Computed values

formula & symmetry & case & theory & remark & result \\
\hline
Co2ZnAl3 & P4/mmm & (101) surface, 5.5 Å film & PBEsol+DMFT & - & largest paramagnetic-state d-shell local moment at long times 0.467 Bohr magnetons; instantaneous d-shell moment (maximum over sites) 1.408 Bohr magnetons; quasi-particle mass in units of the bare band mass 1.601 \\
Ga2RhMg3 & No. 71 & (001) surface plane, 7.7 Å thick & PBEsol+DMFT & - & largest paramagnetic-state d-shell local moment at long times 0.071 Bohr magnetons; instantaneous d-shell moment (maximum over sites) 1.063 Bohr magnetons; quasi-particle mass in units of the bare band mass 1.041 \\
Ti3IrO & Cmcm & (110) surface, 5.7 Å film & PBEsol+DMFT & - & largest paramagnetic-state d-shell local moment at long times 0.222 Bohr magnetons; instantaneous d-shell moment (maximum over sites) 1.604 Bohr magnetons; quasi-particle mass in units of the bare band mass 1.260 \\
AlCu2Co & No. 12 & (010) surface plane, 5.4 Å thick & PBEsol+DMFT & - & largest paramagnetic-state d-shell local moment at long times 1.474 Bohr magnetons; instantaneous d-shell moment (maximum over sites) 1.760 Bohr magnetons; quasi-particle mass in units of the bare band mass 5.039 \\
GaMoO4 & No. 109 & neutral antisite Ga on the Mo sublattice, supercell of 36 atoms & PBEsol+DMFT & - & largest paramagnetic-state d-shell local moment at long times 0.881 Bohr magnetons; instantaneous d-shell moment (maximum over sites) 1.668 Bohr magnetons \\
manganese monogermanide & No. 191 & (10-10) surface plane, 11.6 Å thick & PBEsol+DMFT & - & largest paramagnetic-state d-shell local moment at long times 2.542 Bohr magnetons; instantaneous d-shell moment (maximum over sites) 2.980 Bohr magnetons \\
GaPt3Fe & No. 15 & (010) surface plane, 14.5 Å thick & PBEsol+DMFT & - & largest paramagnetic-state d-shell local moment at long times 2.887 Bohr magnetons; instantaneous d-shell moment (maximum over sites) 3.021 Bohr magnetons \\
Mn2VCo6Ge3 & Immm & - & PBEsol+DMFT & - & largest paramagnetic-state d-shell local moment at long times 3.450 Bohr magnetons; instantaneous d-shell moment (maximum over sites) 3.620 Bohr magnetons \\
Al4Co3 & No. 160 & (11-20) surface plane, 4.1 Å thick & PBEsol+DMFT & - & largest paramagnetic-state d-shell local moment at long times 1.144 Bohr magnetons; instantaneous d-shell moment (maximum over sites) 1.680 Bohr magnetons; quasi-particle mass in units of the bare band mass 2.992 \\
NiCo3O8 & No. 166 & - & PBEsol+DMFT & - & largest paramagnetic-state d-shell local moment at long times 0.667 Bohr magnetons; instantaneous d-shell moment (maximum over sites) 1.555 Bohr magnetons \\
Pt6CrY & No. 123 & neutral Pt-site vacancy (next to 8 Pt and 4 Y), supercell of 32 atoms & PBEsol+DMFT & - & largest paramagnetic-state d-shell local moment at long times 3.826 Bohr magnetons; instantaneous d-shell moment (maximum over sites) 4.005 Bohr magnetons \\
Mg3Rh2NiIn3 & P-62m & (10-10) surface, 6.5 Å film & PBEsol+DMFT & - & largest paramagnetic-state d-shell local moment at long times 0.053 Bohr magnetons; instantaneous d-shell moment (maximum over sites) 1.043 Bohr magnetons; quasi-particle mass in units of the bare band mass 1.096 \\
CuSnS3 & P21/m & - & PBEsol+DMFT & - & largest paramagnetic-state d-shell local moment at long times 0.052 Bohr magnetons; instantaneous d-shell moment (maximum over sites) 0.504 Bohr magnetons; quasi-particle mass in units of the bare band mass 1.031 \\
CoMn5 & No. 65 & - & PBEsol+DMFT & - & largest paramagnetic-state d-shell local moment at long times 0.828 Bohr magnetons; instantaneous d-shell moment (maximum over sites) 2.217 Bohr magnetons; quasi-particle mass in units of the bare band mass 1.978 \\
Bi2MnMgS4Cl2 & No. 12 & - & PBEsol+DMFT & not the ground state & largest paramagnetic-state d-shell local moment at long times 4.801 Bohr magnetons; instantaneous d-shell moment (maximum over sites) 4.822 Bohr magnetons \\
AgCo & No. 164 & Ni-on-Co substitution (3-fold site), doped with 6.25% nickel & PBEsol+DMFT & - & largest paramagnetic-state d-shell local moment at long times 1.493 Bohr magnetons; instantaneous d-shell moment (maximum over sites) 1.810 Bohr magnetons \\
IrFeCaP2 & No. 119 & - & PBEsol+DMFT & - & largest paramagnetic-state d-shell local moment at long times 0.317 Bohr magnetons; instantaneous d-shell moment (maximum over sites) 1.688 Bohr magnetons \\
TaCrSr2O6 & No. 87 & neutral O-site vacancy (4-fold site), supercell of 30 atoms & PBEsol+DMFT & not the ground state & largest paramagnetic-state d-shell local moment at long times 3.367 Bohr magnetons; instantaneous d-shell moment (maximum over sites) 3.517 Bohr magnetons \\
ordered Ta2.5Nb1.5CN & No. 156 & neutral N-site vacancy (next to 6 Ta), supercell of 48 atoms & PBEsol+DMFT & - & largest paramagnetic-state d-shell local moment at long times 0.083 Bohr magnetons; instantaneous d-shell moment (maximum over sites) 1.690 Bohr magnetons \\
Al8Cu3Ru & No. 221 & neutral antisite Al on the Cu sublattice, supercell of 24 atoms & PBEsol+DMFT & - & largest paramagnetic-state d-shell local moment at long times 0.086 Bohr magnetons; instantaneous d-shell moment (maximum over sites) 1.319 Bohr magnetons \\
Cu2K3O4 & No. 63 & neutral K-site vacancy (6-fold site), supercell of 36 atoms & PBEsol+DMFT & - & largest paramagnetic-state d-shell local moment at long times 0.758 Bohr magnetons; instantaneous d-shell moment (maximum over sites) 0.903 Bohr magnetons \\
Ni4MgP2 & No. 166 & - & PBEsol+DMFT & - & largest paramagnetic-state d-shell local moment at long times 0.065 Bohr magnetons; instantaneous d-shell moment (maximum over sites) 0.986 Bohr magnetons; quasi-particle mass in units of the bare band mass 1.266 \\
TiSn2Se6 & No. 162 & - & PBEsol+DMFT & - & largest paramagnetic-state d-shell local moment at long times 0.093 Bohr magnetons; instantaneous d-shell moment (maximum over sites) 1.427 Bohr magnetons; quasi-particle mass in units of the bare band mass 1.063 \\
NiVSrAs2 & No. 119 & neutral vanadium-site vacancy, supercell of 25 atoms & PBEsol+DMFT & - & largest paramagnetic-state d-shell local moment at long times 0.508 Bohr magnetons; instantaneous d-shell moment (maximum over sites) 1.993 Bohr magnetons \\
Pd2CoFeAs2 & No. 115 & - & PBEsol+DMFT & - & largest paramagnetic-state d-shell local moment at long times 0.862 Bohr magnetons; instantaneous d-shell moment (maximum over sites) 1.902 Bohr magnetons; quasi-particle mass in units of the bare band mass 1.743 \\
NiAsO4 & No. 109 & - & PBEsol+DMFT & - & largest paramagnetic-state d-shell local moment at long times 0.808 Bohr magnetons; instantaneous d-shell moment (maximum over sites) 1.402 Bohr magnetons; quasi-particle mass in units of the bare band mass 3.109 \\
Ti3In & - & (10-10) film, about 10 Å thick & PBEsol+DMFT & - & largest paramagnetic-state d-shell local moment at long times 0.499 Bohr magnetons; instantaneous d-shell moment (maximum over sites) 1.762 Bohr magnetons; quasi-particle mass in units of the bare band mass 1.356 \\
InNi8Ca3 & No. 160 & - & PBEsol+DMFT & - & largest paramagnetic-state d-shell local moment at long times 0.129 Bohr magnetons; instantaneous d-shell moment (maximum over sites) 0.982 Bohr magnetons \\
MgGeP2 & I-42d & Nb substituting for Ge, 1 in 8 & PBEsol+DMFT & - & largest paramagnetic-state d-shell local moment at long times 0.822 Bohr magnetons; instantaneous d-shell moment (maximum over sites) 1.785 Bohr magnetons \\
Ti4O5 & I4/m & H substituting for O (4-fold site), 1 in 20 & PBEsol+DMFT & - & largest paramagnetic-state d-shell local moment at long times 0.426 Bohr magnetons; instantaneous d-shell moment (maximum over sites) 1.505 Bohr magnetons \\
Mn2Ge & P63/mmc & Ag substituting for Mn (11-fold site), 8.33% Ag & PBEsol+DMFT & - & largest paramagnetic-state d-shell local moment at long times 3.393 Bohr magnetons; instantaneous d-shell moment (maximum over sites) 3.579 Bohr magnetons \\
CoLaAs2 & No. 129 & neutral Co-site vacancy, supercell of 32 atoms & PBEsol+DMFT & - & largest paramagnetic-state d-shell local moment at long times 0.512 Bohr magnetons; instantaneous d-shell moment (maximum over sites) 1.482 Bohr magnetons \\